Calculated properties

[r2SCAN+rVV10] C8H12N2O6 (P21): nearest neighbours (H–O) = 0.97 Å, nearest neighbours (H–N) = 1.03 Å, nearest neighbours (C–H) = 1.07 Å, nearest neighbours (C–O) = 1.23 Å, nearest neighbours (C–N) = 1.33 Å
[DFT (r2SCAN)] Pd7MgSe2 (#139): mean Bader basin volume (Mg) = 5.5 Å³, mean Bader basin volume (Pd) = 18.1 Å³, mean Bader basin volume (Se) = 16.9 Å³